Relaxed structures from a DFT study of the reaction Bi (adatom) + Si (top layer) → Bi (top layer) + Si (adatom) (an adatom's exchange into the top layer) on clean Si0.75Ge0.25(001)-2×1, strained to the lattice of Si (−1.0%)

They can include metastable forms and reference structures, such as a clean host or a free molecule. Learned potentials proposed many of the starting structures, and made any amorphous part.

A slab (BiGe27H32Si85, net moment 1 μB), relaxed in r2SCAN+rVV10 with the first 64 atoms held:
145
Lattice="15.3748 0 0 0 15.3748 0 0 0 25" pbc="T T F"
H 1.922 0.796 6.033
H 5.766 0.796 6.033
H 9.609 0.796 6.033
H 13.453 0.758 6
H 1.922 3.047 6.033
H 5.766 3.047 6.033
H 9.609 3.047 6.033
H 13.453 3.085 6
H 1.922 4.64 6.033
H 5.766 4.64 6.033
H 9.609 4.602 6
H 13.453 4.602 6
H 1.922 6.891 6.033
H 5.766 6.891 6.033
H 9.609 6.929 6
H 13.453 6.929 6
H 1.922 8.446 6
H 5.766 8.483 6.033
H 9.609 8.483 6.033
H 13.453 8.483 6.033
H 5.766 10.735 6.033
H 9.609 10.735 6.033
H 13.453 10.735 6.033
H 1.922 10.773 6
H 1.922 12.327 6.033
H 5.766 12.327 6.033
H 9.609 12.327 6.033
H 13.453 12.327 6.033
H 1.922 14.579 6.033
H 5.766 14.579 6.033
H 9.609 14.579 6.033
H 13.453 14.579 6.033
Si 1.922 1.922 7.009
Si 5.766 1.922 7.009
Si 9.609 1.922 7.009
Ge 13.453 1.922 7.009
Si 1.922 5.766 7.009
Si 5.766 5.766 7.009
Ge 9.609 5.766 7.009
Ge 13.453 5.766 7.009
Ge 1.922 9.609 7.009
Si 5.766 9.609 7.009
Si 9.609 9.609 7.009
Si 13.453 9.609 7.009
Si 1.922 13.453 7.009
Si 5.766 13.453 7.009
Si 9.609 13.453 7.009
Si 13.453 13.453 7.009
Si 0 1.922 8.391
Ge 3.844 1.922 8.391
Si 7.687 1.922 8.391
Si 11.531 1.922 8.391
Ge 0 5.766 8.391
Si 3.844 5.766 8.391
Si 7.687 5.766 8.391
Si 11.531 5.766 8.391
Si 0 9.609 8.391
Si 3.844 9.609 8.391
Si 7.687 9.609 8.391
Si 11.531 9.609 8.391
Ge 0 13.453 8.391
Ge 3.844 13.453 8.391
Si 7.687 13.453 8.391
Si 11.531 13.453 8.391
Si 7.61 3.845 9.731
Si 11.572 3.843 9.745
Si 7.655 11.533 9.733
Si 11.521 11.538 9.723
Si 7.67 0.002 9.763
Si 15.365 0.025 9.78
Si 15.331 3.819 9.784
Si 3.836 3.873 9.779
Si 0.027 7.714 9.762
Si 3.886 7.693 9.759
Ge 7.664 7.683 9.794
Ge 11.556 7.676 9.764
Si 3.853 11.508 9.768
Si 15.36 11.505 9.761
Ge 11.592 15.373 9.8
Ge 3.895 15.366 9.855
Ge 9.578 3.838 11.042
Si 9.589 11.527 11.02
Si 9.602 0 11.076
Si 1.888 3.856 11.086
Si 1.953 7.705 11.076
Si 9.632 7.676 11.116
Si 1.911 11.547 11.067
Si 1.897 15.367 11.115
Si 5.737 3.842 11.18
Si 13.437 3.806 11.221
Si 5.75 7.704 11.226
Ge 13.505 7.673 11.215
Ge 5.767 11.568 11.226
Ge 13.422 11.559 11.183
Si 13.519 0.001 11.259
Si 5.837 15.348 11.268
Si 1.914 1.928 12.412
Si 9.597 1.907 12.424
Si 1.878 5.792 12.423
Si 9.627 5.757 12.439
Si 2.07 9.636 12.401
Si 9.637 9.626 12.386
Si 1.967 13.442 12.44
Si 9.592 13.435 12.363
Ge 5.767 5.759 12.629
Si 13.398 9.622 12.574
Ge 5.73 1.937 12.653
Si 13.426 1.911 12.65
Ge 13.484 5.718 12.708
Ge 5.803 9.602 12.695
Si 5.768 13.477 12.706
Si 13.514 13.461 12.657
Si 0.069 9.601 13.69
Si 11.427 1.831 13.922
Si 3.739 5.803 13.905
Si 11.458 9.499 13.922
Si 7.862 9.745 13.949
Si 7.812 13.33 13.923
Ge 11.465 13.56 13.92
Si 3.7 1.827 13.955
Ge 0.067 1.994 13.984
Ge 7.765 2.041 14.027
Si 0.14 5.692 14.021
Ge 7.796 5.678 14.03
Si 11.439 5.854 13.962
Si 3.787 9.746 13.99
Si 0.118 13.338 13.977
Si 3.747 13.448 13.955
Si 2.808 3.833 14.696
Si 10.577 3.844 14.729
Si 8.744 7.734 14.699
Si 10.556 11.509 14.68
Si 1.066 15.336 14.732
Si 8.697 15.353 14.672
Si 0.79 7.74 15.022
Si 3.144 7.755 15.034
Si 1.031 11.424 15.053
Si 10.916 0.029 15.409
Si 10.977 7.696 15.396
Si 8.337 11.546 15.423
Si 0.615 3.86 15.463
Ge 3.428 11.594 15.526
Ge 3.342 15.336 15.494
Ge 8.317 3.849 15.682
Bi 14.816 9.67 16.347

A slab (BiGe27H32Si85, net moment 1 μB), relaxed in r2SCAN+rVV10 with the first 64 atoms held:
145
Lattice="15.3748 0 0 0 15.3748 0 0 0 25" pbc="T T F"
H 1.922 0.796 6.033
H 5.766 0.796 6.033
H 9.609 0.796 6.033
H 13.453 0.758 6
H 1.922 3.047 6.033
H 5.766 3.047 6.033
H 9.609 3.047 6.033
H 13.453 3.085 6
H 1.922 4.64 6.033
H 5.766 4.64 6.033
H 9.609 4.602 6
H 13.453 4.602 6
H 1.922 6.891 6.033
H 5.766 6.891 6.033
H 9.609 6.929 6
H 13.453 6.929 6
H 1.922 8.446 6
H 5.766 8.483 6.033
H 9.609 8.483 6.033
H 13.453 8.483 6.033
H 5.766 10.735 6.033
H 9.609 10.735 6.033
H 13.453 10.735 6.033
H 1.922 10.773 6
H 1.922 12.327 6.033
H 5.766 12.327 6.033
H 9.609 12.327 6.033
H 13.453 12.327 6.033
H 1.922 14.579 6.033
H 5.766 14.579 6.033
H 9.609 14.579 6.033
H 13.453 14.579 6.033
Si 1.922 1.922 7.009
Si 5.766 1.922 7.009
Si 9.609 1.922 7.009
Ge 13.453 1.922 7.009
Si 1.922 5.766 7.009
Si 5.766 5.766 7.009
Ge 9.609 5.766 7.009
Ge 13.453 5.766 7.009
Ge 1.922 9.609 7.009
Si 5.766 9.609 7.009
Si 9.609 9.609 7.009
Si 13.453 9.609 7.009
Si 1.922 13.453 7.009
Si 5.766 13.453 7.009
Si 9.609 13.453 7.009
Si 13.453 13.453 7.009
Si 0 1.922 8.391
Ge 3.844 1.922 8.391
Si 7.687 1.922 8.391
Si 11.531 1.922 8.391
Ge 0 5.766 8.391
Si 3.844 5.766 8.391
Si 7.687 5.766 8.391
Si 11.531 5.766 8.391
Si 0 9.609 8.391
Si 3.844 9.609 8.391
Si 7.687 9.609 8.391
Si 11.531 9.609 8.391
Ge 0 13.453 8.391
Ge 3.844 13.453 8.391
Si 7.687 13.453 8.391
Si 11.531 13.453 8.391
Si 7.605 3.847 9.738
Si 11.562 3.84 9.734
Si 7.655 11.53 9.741
Si 11.535 11.532 9.734
Si 7.675 0.001 9.762
Ge 11.583 0 9.798
Si 15.355 0.026 9.777
Si 15.325 3.815 9.773
Si 3.841 3.866 9.769
Si 0.023 7.714 9.766
Si 3.898 7.691 9.753
Ge 7.669 7.684 9.798
Ge 11.566 7.687 9.788
Si 3.843 11.51 9.763
Si 15.351 11.508 9.762
Ge 3.907 15.371 9.841
Ge 9.58 3.838 11.042
Si 1.965 7.696 11.047
Si 9.595 11.522 11.022
Si 1.907 0.009 11.08
Si 1.889 3.838 11.054
Si 9.629 7.681 11.133
Si 1.904 11.531 11.055
Si 9.599 15.373 11.087
Si 13.425 3.802 11.195
Si 5.725 3.852 11.19
Si 5.753 7.69 11.233
Ge 13.434 11.54 11.219
Ge 5.746 11.553 11.227
Si 13.504 0.009 11.256
Ge 13.522 7.715 11.262
Si 5.839 15.354 11.262
Si 1.905 1.925 12.4
Si 9.584 1.91 12.43
Si 1.911 5.767 12.376
Si 9.594 5.752 12.439
Si 1.925 9.614 12.395
Si 9.597 9.634 12.398
Si 9.582 13.428 12.368
Si 1.919 13.459 12.39
Si 13.405 1.923 12.641
Ge 5.726 1.937 12.652
Ge 13.487 5.71 12.673
Ge 5.736 5.756 12.664
Ge 5.782 9.595 12.708
Si 13.481 9.642 12.699
Si 5.784 13.472 12.69
Si 13.496 13.474 12.651
Si 3.691 1.828 13.944
Si 11.412 1.826 13.931
Si 11.441 5.759 13.932
Si 3.694 5.872 13.938
Si 11.447 9.597 13.906
Si 0.121 9.735 13.947
Si 0.11 13.334 13.931
Si 7.808 13.332 13.936
Si 3.743 13.596 13.908
Ge 11.451 13.565 13.934
Ge 0.044 2.027 13.967
Ge 7.754 2.043 14.039
Si 0.147 5.649 13.958
Ge 7.797 5.676 14.009
Si 3.717 9.462 13.951
Si 7.85 9.726 13.957
Si 2.822 3.853 14.677
Si 0.992 7.697 14.677
Ge 2.873 11.538 14.737
Si 10.481 11.553 14.71
Si 0.977 15.351 14.7
Si 8.691 15.357 14.675
Si 10.512 3.803 14.754
Si 8.395 7.736 15.059
Si 10.761 7.689 15.065
Si 10.908 0.03 15.417
Si 3.203 7.67 15.413
Si 0.574 11.541 15.436
Si 8.267 11.539 15.439
Ge 3.264 0.004 15.535
Si 0.622 3.87 15.462
Ge 8.262 3.864 15.693
Bi 9.581 7.748 17.453

A slab (BiGe27H32Si85, net moment 1 μB), relaxed in r2SCAN+rVV10 with the first 64 atoms held:
145
Lattice="15.3748 0 0 0 15.3748 0 0 0 25" pbc="T T F"
H 1.922 0.796 6.033
H 5.766 0.796 6.033
H 9.609 0.796 6.033
H 13.453 0.758 6
H 1.922 3.047 6.033
H 5.766 3.047 6.033
H 9.609 3.047 6.033
H 13.453 3.085 6
H 1.922 4.64 6.033
H 5.766 4.64 6.033
H 9.609 4.602 6
H 13.453 4.602 6
H 1.922 6.891 6.033
H 5.766 6.891 6.033
H 9.609 6.929 6
H 13.453 6.929 6
H 1.922 8.446 6
H 5.766 8.483 6.033
H 9.609 8.483 6.033
H 13.453 8.483 6.033
H 5.766 10.735 6.033
H 9.609 10.735 6.033
H 13.453 10.735 6.033
H 1.922 10.773 6
H 1.922 12.327 6.033
H 5.766 12.327 6.033
H 9.609 12.327 6.033
H 13.453 12.327 6.033
H 1.922 14.579 6.033
H 5.766 14.579 6.033
H 9.609 14.579 6.033
H 13.453 14.579 6.033
Si 1.922 1.922 7.009
Si 5.766 1.922 7.009
Si 9.609 1.922 7.009
Ge 13.453 1.922 7.009
Si 1.922 5.766 7.009
Si 5.766 5.766 7.009
Ge 9.609 5.766 7.009
Ge 13.453 5.766 7.009
Ge 1.922 9.609 7.009
Si 5.766 9.609 7.009
Si 9.609 9.609 7.009
Si 13.453 9.609 7.009
Si 1.922 13.453 7.009
Si 5.766 13.453 7.009
Si 9.609 13.453 7.009
Si 13.453 13.453 7.009
Si 0 1.922 8.391
Ge 3.844 1.922 8.391
Si 7.687 1.922 8.391
Si 11.531 1.922 8.391
Ge 0 5.766 8.391
Si 3.844 5.766 8.391
Si 7.687 5.766 8.391
Si 11.531 5.766 8.391
Si 0 9.609 8.391
Si 3.844 9.609 8.391
Si 7.687 9.609 8.391
Si 11.531 9.609 8.391
Ge 0 13.453 8.391
Ge 3.844 13.453 8.391
Si 7.687 13.453 8.391
Si 11.531 13.453 8.391
Si 7.612 3.844 9.747
Si 11.561 3.845 9.733
Si 3.894 7.692 9.749
Si 11.531 11.531 9.741
Si 7.656 0 9.759
Ge 11.566 0 9.795
Si 15.365 0.017 9.761
Si 15.342 3.828 9.757
Si 3.849 3.87 9.766
Si 0.014 7.712 9.775
Ge 7.682 7.682 9.807
Ge 11.571 7.685 9.791
Si 3.841 11.507 9.762
Si 7.662 11.534 9.752
Si 15.343 11.506 9.767
Ge 3.901 15.369 9.837
Si 1.897 3.842 11.048
Si 1.963 7.694 11.048
Si 1.904 0.007 11.078
Ge 9.592 3.857 11.068
Si 1.901 11.528 11.054
Si 9.602 11.533 11.05
Si 9.576 15.37 11.089
Si 5.724 3.854 11.191
Si 13.448 3.851 11.158
Si 5.751 7.688 11.221
Si 9.645 7.666 11.152
Ge 5.743 11.548 11.228
Ge 13.424 11.522 11.233
Si 13.509 15.36 11.211
Ge 13.515 7.7 11.285
Si 5.823 15.353 11.263
Si 1.896 1.927 12.387
Si 9.456 1.904 12.413
Si 1.911 5.764 12.377
Si 1.922 9.612 12.395
Si 9.626 9.628 12.41
Si 1.915 13.457 12.389
Si 9.564 13.452 12.397
Si 13.471 1.936 12.504
Si 9.649 5.754 12.498
Ge 5.703 1.939 12.645
Si 13.503 13.475 12.642
Ge 13.447 5.703 12.724
Ge 5.738 5.769 12.658
Ge 5.777 9.581 12.704
Si 13.455 9.625 12.728
Si 5.77 13.464 12.687
Si 11.454 1.978 13.682
Si 3.673 1.831 13.931
Ge 0.024 2.03 13.942
Si 3.696 5.869 13.938
Si 0.113 9.723 13.947
Si 0.105 13.327 13.928
Si 7.789 13.34 13.933
Ge 11.468 13.493 13.945
Si 3.733 13.595 13.908
Ge 7.713 2.05 14.034
Si 0.14 5.648 13.951
Ge 7.777 5.658 14.034
Si 3.714 9.463 13.954
Si 11.433 9.481 13.971
Si 7.841 9.714 13.963
Si 11.418 5.767 14.05
Si 2.81 3.853 14.675
Si 0.998 7.689 14.675
Si 8.718 7.704 14.713
Ge 2.865 11.537 14.737
Si 10.479 11.467 14.722
Si 0.954 15.354 14.682
Si 10.658 0.103 15.036
Si 8.313 15.346 15.005
Si 10.633 3.771 15.059
Si 3.208 7.668 15.412
Si 10.933 7.666 15.41
Si 0.564 11.533 15.432
Si 8.262 11.535 15.419
Ge 3.239 0.013 15.525
Si 0.599 3.864 15.451
Ge 8.241 3.835 15.694
Bi 12.143 1.903 16.339

A slab (BiGe27H32Si85, net moment 1 μB), relaxed in r2SCAN+rVV10 with the first 64 atoms held:
145
Lattice="15.3748 0 0 0 15.3748 0 0 0 25" pbc="T T F"
H 1.922 0.796 6.033
H 5.766 0.796 6.033
H 9.609 0.796 6.033
H 13.453 0.758 6
H 1.922 3.047 6.033
H 5.766 3.047 6.033
H 9.609 3.047 6.033
H 13.453 3.085 6
H 1.922 4.64 6.033
H 5.766 4.64 6.033
H 9.609 4.602 6
H 13.453 4.602 6
H 1.922 6.891 6.033
H 5.766 6.891 6.033
H 9.609 6.929 6
H 13.453 6.929 6
H 1.922 8.446 6
H 5.766 8.483 6.033
H 9.609 8.483 6.033
H 13.453 8.483 6.033
H 5.766 10.735 6.033
H 9.609 10.735 6.033
H 13.453 10.735 6.033
H 1.922 10.773 6
H 1.922 12.327 6.033
H 5.766 12.327 6.033
H 9.609 12.327 6.033
H 13.453 12.327 6.033
H 1.922 14.579 6.033
H 5.766 14.579 6.033
H 9.609 14.579 6.033
H 13.453 14.579 6.033
Si 1.922 1.922 7.009
Si 5.766 1.922 7.009
Si 9.609 1.922 7.009
Ge 13.453 1.922 7.009
Si 1.922 5.766 7.009
Si 5.766 5.766 7.009
Ge 9.609 5.766 7.009
Ge 13.453 5.766 7.009
Ge 1.922 9.609 7.009
Si 5.766 9.609 7.009
Si 9.609 9.609 7.009
Si 13.453 9.609 7.009
Si 1.922 13.453 7.009
Si 5.766 13.453 7.009
Si 9.609 13.453 7.009
Si 13.453 13.453 7.009
Si 0 1.922 8.391
Ge 3.844 1.922 8.391
Si 7.687 1.922 8.391
Si 11.531 1.922 8.391
Ge 0 5.766 8.391
Si 3.844 5.766 8.391
Si 7.687 5.766 8.391
Si 11.531 5.766 8.391
Si 0 9.609 8.391
Si 3.844 9.609 8.391
Si 7.687 9.609 8.391
Si 11.531 9.609 8.391
Ge 0 13.453 8.391
Ge 3.844 13.453 8.391
Si 7.687 13.453 8.391
Si 11.531 13.453 8.391
Si 7.611 3.845 9.745
Si 11.556 3.842 9.746
Si 3.826 11.5 9.748
Si 7.672 11.53 9.741
Si 11.54 11.532 9.744
Ge 3.887 0.007 9.823
Si 7.674 0.002 9.753
Si 15.356 0.027 9.769
Si 15.326 3.818 9.774
Si 3.854 3.863 9.781
Si 0.022 7.713 9.762
Si 3.898 7.69 9.751
Ge 7.676 7.684 9.798
Ge 11.565 7.691 9.798
Si 15.346 11.505 9.763
Ge 11.585 15.372 9.802
Si 1.964 7.693 11.043
Si 1.903 0.012 11.076
Si 9.588 0.019 11.091
Si 1.893 3.835 11.056
Ge 9.573 3.837 11.069
Si 1.902 11.527 11.055
Si 9.6 11.537 11.054
Si 5.817 0.012 11.214
Si 13.517 0.012 11.248
Si 5.743 3.834 11.213
Si 13.43 3.813 11.201
Si 5.759 7.676 11.224
Si 9.623 7.697 11.152
Ge 5.739 11.521 11.18
Ge 13.44 11.532 11.234
Ge 13.531 7.71 11.265
Si 1.914 1.921 12.404
Si 1.916 5.766 12.374
Si 1.926 9.607 12.393
Si 9.647 9.652 12.436
Si 1.936 13.461 12.381
Si 9.729 13.462 12.376
Si 9.584 1.906 12.456
Si 9.626 5.765 12.458
Si 13.413 1.928 12.627
Si 5.724 13.471 12.552
Si 13.529 13.482 12.641
Ge 5.765 1.915 12.691
Ge 13.475 5.716 12.691
Ge 5.745 5.756 12.671
Ge 5.763 9.581 12.694
Si 13.475 9.623 12.713
Si 7.759 13.428 13.703
Si 3.707 1.817 13.942
Si 11.434 1.824 13.917
Si 3.698 5.864 13.937
Si 11.454 9.538 13.942
Si 0.125 9.733 13.947
Si 0.136 13.344 13.919
Si 3.767 13.592 13.888
Ge 0.047 2.027 13.967
Si 0.15 5.655 13.955
Si 11.441 5.843 13.976
Si 3.713 9.447 13.952
Si 7.817 9.655 13.975
Ge 11.523 13.581 13.954
Ge 7.809 1.933 14.089
Ge 7.792 5.631 14.054
Si 2.832 3.839 14.676
Si 10.58 3.826 14.73
Si 1.001 7.698 14.679
Si 8.771 7.668 14.735
Ge 2.897 11.536 14.722
Si 0.995 15.358 14.7
Si 10.932 11.536 15.039
Si 8.698 15.269 15.021
Si 8.579 11.603 15.053
Si 3.213 7.659 15.42
Si 10.991 7.7 15.383
Si 0.601 11.549 15.421
Si 11.033 0.041 15.461
Si 0.633 3.873 15.452
Ge 3.296 15.366 15.528
Ge 8.334 3.802 15.692
Bi 7.192 13.479 16.376

A slab (BiGe27H32Si85, net moment 1 μB), relaxed in r2SCAN+rVV10 with the first 64 atoms held:
145
Lattice="15.3748 0 0 0 15.3748 0 0 0 25" pbc="T T F"
H 1.922 0.796 6.033
H 5.766 0.796 6.033
H 9.609 0.796 6.033
H 13.453 0.758 6
H 1.922 3.047 6.033
H 5.766 3.047 6.033
H 9.609 3.047 6.033
H 13.453 3.085 6
H 1.922 4.64 6.033
H 5.766 4.64 6.033
H 9.609 4.602 6
H 13.453 4.602 6
H 1.922 6.891 6.033
H 5.766 6.891 6.033
H 9.609 6.929 6
H 13.453 6.929 6
H 1.922 8.446 6
H 5.766 8.483 6.033
H 9.609 8.483 6.033
H 13.453 8.483 6.033
H 5.766 10.735 6.033
H 9.609 10.735 6.033
H 13.453 10.735 6.033
H 1.922 10.773 6
H 1.922 12.327 6.033
H 5.766 12.327 6.033
H 9.609 12.327 6.033
H 13.453 12.327 6.033
H 1.922 14.579 6.033
H 5.766 14.579 6.033
H 9.609 14.579 6.033
H 13.453 14.579 6.033
Si 1.922 1.922 7.009
Si 5.766 1.922 7.009
Si 9.609 1.922 7.009
Ge 13.453 1.922 7.009
Si 1.922 5.766 7.009
Si 5.766 5.766 7.009
Ge 9.609 5.766 7.009
Ge 13.453 5.766 7.009
Ge 1.922 9.609 7.009
Si 5.766 9.609 7.009
Si 9.609 9.609 7.009
Si 13.453 9.609 7.009
Si 1.922 13.453 7.009
Si 5.766 13.453 7.009
Si 9.609 13.453 7.009
Si 13.453 13.453 7.009
Si 0 1.922 8.391
Ge 3.844 1.922 8.391
Si 7.687 1.922 8.391
Si 11.531 1.922 8.391
Ge 0 5.766 8.391
Si 3.844 5.766 8.391
Si 7.687 5.766 8.391
Si 11.531 5.766 8.391
Si 0 9.609 8.391
Si 3.844 9.609 8.391
Si 7.687 9.609 8.391
Si 11.531 9.609 8.391
Ge 0 13.453 8.391
Ge 3.844 13.453 8.391
Si 7.687 13.453 8.391
Si 11.531 13.453 8.391
Si 11.564 3.843 9.738
Si 3.893 7.69 9.75
Si 7.65 11.53 9.744
Si 11.532 11.53 9.733
Si 15.364 11.497 9.747
Si 7.659 0.001 9.76
Si 15.371 0.035 9.757
Si 7.617 3.842 9.751
Si 15.321 3.817 9.778
Si 3.845 3.868 9.77
Si 0.011 7.718 9.776
Ge 7.682 7.686 9.81
Ge 11.569 7.688 9.793
Si 3.842 11.507 9.759
Ge 3.903 15.373 9.839
Ge 11.567 15.372 9.795
Si 1.961 7.698 11.048
Si 9.594 11.504 11.032
Si 1.906 0.012 11.08
Si 1.891 3.841 11.053
Ge 9.596 3.836 11.069
Si 1.905 11.527 11.051
Si 9.58 15.369 11.093
Si 13.516 0.038 11.203
Si 5.728 3.848 11.195
Si 13.42 3.821 11.208
Si 5.75 7.687 11.223
Si 9.645 7.694 11.159
Ge 5.737 11.544 11.227
Ge 13.452 11.494 11.184
Ge 13.511 7.729 11.289
Si 5.825 15.355 11.265
Si 9.424 13.417 12.35
Si 1.907 1.929 12.399
Si 9.58 1.89 12.445
Si 1.909 5.768 12.376
Si 1.917 9.615 12.398
Si 9.643 9.641 12.446
Si 1.901 13.456 12.383
Si 9.624 5.757 12.466
Si 13.568 13.473 12.508
Si 13.417 1.923 12.63
Ge 5.729 1.939 12.659
Ge 13.463 5.724 12.704
Ge 5.736 5.763 12.661
Ge 5.774 9.578 12.702
Si 5.75 13.464 12.679
Si 13.434 9.652 12.751
Ge 11.475 13.464 13.622
Si 3.69 1.825 13.945
Si 11.436 1.893 13.94
Si 3.693 5.87 13.938
Si 0.105 9.737 13.945
Si 0.083 13.335 13.917
Si 3.717 13.59 13.898
Ge 0.045 2.036 13.962
Ge 7.774 2.011 14.013
Si 0.144 5.656 13.957
Ge 7.782 5.678 14.04
Si 11.435 5.881 14.003
Si 3.711 9.463 13.953
Si 11.409 9.622 14.02
Si 7.828 9.748 13.962
Si 7.736 13.307 13.96
Si 2.822 3.85 14.678
Si 0.987 7.704 14.678
Si 8.711 7.741 14.708
Ge 2.852 11.536 14.738
Si 0.954 15.35 14.688
Si 10.523 3.89 14.77
Si 10.551 11.603 15.042
Si 8.329 15.305 15.015
Si 10.678 15.312 15.053
Si 3.198 7.67 15.41
Si 10.928 7.737 15.396
Si 0.54 11.547 15.431
Si 0.621 3.876 15.462
Si 8.204 11.539 15.475
Ge 3.241 15.37 15.528
Ge 8.264 3.832 15.676
Bi 12.092 13.412 16.34

A slab (BiGe27H32Si85, net moment 1 μB), relaxed in r2SCAN+rVV10 with the first 64 atoms held:
145
Lattice="15.3748 0 0 0 15.3748 0 0 0 25" pbc="T T F"
H 1.922 0.796 6.033
H 5.766 0.796 6.033
H 9.609 0.796 6.033
H 13.453 0.758 6
H 1.922 3.047 6.033
H 5.766 3.047 6.033
H 9.609 3.047 6.033
H 13.453 3.085 6
H 1.922 4.64 6.033
H 5.766 4.64 6.033
H 9.609 4.602 6
H 13.453 4.602 6
H 1.922 6.891 6.033
H 5.766 6.891 6.033
H 9.609 6.929 6
H 13.453 6.929 6
H 1.922 8.446 6
H 5.766 8.483 6.033
H 9.609 8.483 6.033
H 13.453 8.483 6.033
H 5.766 10.735 6.033
H 9.609 10.735 6.033
H 13.453 10.735 6.033
H 1.922 10.773 6
H 1.922 12.327 6.033
H 5.766 12.327 6.033
H 9.609 12.327 6.033
H 13.453 12.327 6.033
H 1.922 14.579 6.033
H 5.766 14.579 6.033
H 9.609 14.579 6.033
H 13.453 14.579 6.033
Si 1.922 1.922 7.009
Si 5.766 1.922 7.009
Si 9.609 1.922 7.009
Ge 13.453 1.922 7.009
Si 1.922 5.766 7.009
Si 5.766 5.766 7.009
Ge 9.609 5.766 7.009
Ge 13.453 5.766 7.009
Ge 1.922 9.609 7.009
Si 5.766 9.609 7.009
Si 9.609 9.609 7.009
Si 13.453 9.609 7.009
Si 1.922 13.453 7.009
Si 5.766 13.453 7.009
Si 9.609 13.453 7.009
Si 13.453 13.453 7.009
Si 0 1.922 8.391
Ge 3.844 1.922 8.391
Si 7.687 1.922 8.391
Si 11.531 1.922 8.391
Ge 0 5.766 8.391
Si 3.844 5.766 8.391
Si 7.687 5.766 8.391
Si 11.531 5.766 8.391
Si 0 9.609 8.391
Si 3.844 9.609 8.391
Si 7.687 9.609 8.391
Si 11.531 9.609 8.391
Ge 0 13.453 8.391
Ge 3.844 13.453 8.391
Si 7.687 13.453 8.391
Si 11.531 13.453 8.391
Si 7.607 3.849 9.746
Si 11.558 3.842 9.732
Si 0.034 7.722 9.75
Si 3.891 7.693 9.747
Si 11.531 11.528 9.741
Si 7.682 0.005 9.772
Ge 11.579 0.002 9.802
Si 15.348 0.028 9.785
Si 15.34 3.806 9.756
Si 3.845 3.864 9.766
Ge 7.654 7.686 9.795
Ge 11.558 7.687 9.783
Si 3.844 11.51 9.763
Si 7.664 11.524 9.753
Si 15.345 11.506 9.767
Ge 3.905 15.37 9.84
Si 1.893 3.834 11.049
Si 1.962 7.698 11.048
Si 1.907 0.009 11.081
Si 9.606 0.022 11.109
Ge 9.586 3.83 11.065
Si 9.617 7.696 11.13
Si 1.903 11.533 11.053
Si 9.604 11.52 11.053
Si 5.72 3.843 11.192
Si 13.443 3.767 11.156
Si 5.738 7.692 11.227
Ge 13.532 7.741 11.221
Ge 13.426 11.537 11.232
Ge 5.746 11.555 11.231
Si 13.493 0.017 11.269
Si 5.835 15.355 11.261
Si 1.907 1.926 12.401
Si 1.894 5.763 12.367
Si 9.48 5.773 12.423
Si 1.92 9.616 12.394
Si 9.609 9.617 12.437
Si 9.59 13.442 12.378
Si 1.921 13.459 12.392
Si 9.619 1.923 12.48
Ge 13.536 5.707 12.545
Ge 5.7 5.759 12.648
Ge 5.735 1.93 12.658
Si 13.385 1.932 12.667
Ge 5.767 9.591 12.706
Si 13.473 9.628 12.712
Si 5.787 13.474 12.693
Si 13.492 13.477 12.657
Si 11.467 5.722 13.71
Si 3.695 1.827 13.945
Si 0.118 5.648 13.937
Si 3.668 5.865 13.927
Si 0.116 9.739 13.944
Si 0.109 13.337 13.929
Si 7.815 13.348 13.936
Si 3.745 13.592 13.91
Ge 11.452 13.569 13.947
Si 11.411 1.913 14.009
Ge 0.04 2.029 13.959
Ge 7.76 2.055 14.037
Ge 7.724 5.661 14.029
Si 3.704 9.46 13.955
Si 11.461 9.554 13.973
Si 7.829 9.716 13.967
Si 2.805 3.845 14.676
Si 0.965 7.692 14.665
Ge 2.864 11.538 14.74
Si 10.494 11.542 14.73
Si 0.974 15.356 14.699
Si 8.691 15.372 14.682
Si 10.633 3.909 15.049
Si 8.353 7.716 15.031
Si 10.7 7.595 15.056
Si 10.901 0.046 15.414
Si 3.175 7.66 15.404
Si 0.562 11.544 15.438
Si 8.275 11.547 15.417
Ge 3.26 0.003 15.532
Si 0.592 3.876 15.453
Ge 8.242 3.866 15.693
Bi 12.161 5.756 16.356
